DFT results

DFT-HSE06 predicts that a Zr–vacancy defect pair (Zr(Hf)–V(Hf)) in ferroelectric orthorhombic HfO2 (remark: Zr_Hf–v_Hf(0) has rearranged away from the named sites; the host may rearrange around Zr_Hf–v_Hf(0); the host may rearrange around Zr_Hf–v_Hf(-1); Zr_Hf–v_Hf can rearrange into a lower defect) has a trap level Et − Ev (0/−1) of 1.60 eV and a trap depth Ec − Et (0/−1) of 4.49 eV.